Computed values

compound & space group & theory & result \\
\hline
Rh3S8 & R-3 & r2SCAN & interband part of Im ε(ω) at a photon energy of 3 eV 12; interband part of Im ε(ω) at a photon energy of 5 eV 8.1 \\
Lu3Ni6Si2 & Im-3m, No. 229 & r2SCAN & plasma energy ħω_p 1.56 eV; rms electron group velocity at EF 2.36 ×10⁵ m/s; ρλ 50.6 ×10⁻¹⁶ Ω m² \\